Computed values

According to hybrid DFT (HSE06), an interstitial Mo atom in alpha-Al₂O₃ in R3̄c, rhombohedral (total spin moment of 1 μB in the -1 charge state and 0 μB in the -2 charge state) (remark: one charge is never the lowest (negative U); such values missed their lab check) has an emission bandwidth at 0 K for hole capture by a center of charge -2 of 0.69 eV.
At the DFT (r2SCAN) level, Zr on Ga's site next to a vacancy of O in beta-Ga2O3 in C2/m (on the Ga site with 6 O neighbours at a mean 2.00 Å and the O site with 3 Ga neighbours at a mean 1.87 Å, net spin 0 μB at charge +1 and 1 μB at charge 0) (remark: the pair isn't bound at some charges; one charge would lose its carrier to a band; the host also self-traps holes; such values missed their lab check) shows an emission bandwidth at 0 K for hole capture by a center of charge 0 of 0.47 eV.
At the DD-r²SCAN level, S on O's site next to interstitial H in monoclinic HfO2 in P21/c (on the O site with 3 Hf neighbours at a mean 2.08 Å, net spin 0 μB at charge +3 and 1 μB at charge +2) (remark: it has rearranged away from the named sites; a lower electronic state was found; one charge is never the lowest (negative U); such values missed their lab check) shows a full width at half maximum of the emission band at 0 K for electron capture at charge +3 of 0.62 eV.
According to DD-r²SCAN, a C vacancy defect complexed with Sc replacing Si in 4H-SiC (hk configuration, C(h) and Si(k) sites, total magnetic moment 0 μ_B for q = -1 and 1 μ_B for q = -2) (remark: the spin is unsure; a lower electronic state was found; such values missed their lab check) has an emission bandwidth at 0 K for hole capture by a center of charge -2 of 0.39 eV.
At the DFT (r2SCAN) level, an interstitial N atom complexed with a substitutional Ge atom in diamond cubic Si (total magnetic moment 1 μB for q = 0 and 0 μB for q = -1, metastable configuration at q = -1) (remark: one charge would lose its carrier to a band; such values missed their lab check) shows an emission bandwidth at 0 K for hole capture by a center of charge -1 of 0.13 eV.
According to DFT (r2SCAN), Cl on C's site in C in Fd-3m (net spin 3 μB at charge 0 and 2 μB at charge -1) (remark: the spin is unsure; such values missed their lab check) has a full width at half maximum of the emission band at 0 K for electron capture at charge 0 of 0.32 eV and an emission bandwidth at 0 K for hole capture by a center of charge -1 of 0.35 eV.
At the DD-r²SCAN level, a vacancy of N in BN in F-43m (net spin 1 μB at charge 0 and 0 μB at charge -1) (remark: a lower electronic state was found; such values missed their lab check) shows an emission bandwidth at 0 K for hole capture by a center of charge -1 of 0.90 eV.
According to hybrid DFT (HSE06), Os replacing Ti in rutile TiO₂ (total spin moment of 0 μB in the +4 charge state and 1 μB in the +3 charge state) (remark: an unsure charge correction; depends on the cell's size; such values missed their lab check) has a full width at half maximum of the emission band at 0 K for electron capture at charge +4 of 0.47 eV.